DFT results

Task: estimate the HISS result for cubic BaRa$_{3}$F$_{8}$ in Pm$\bar{3}$m.
Answer: theoretical electronic band gap 8.99 eV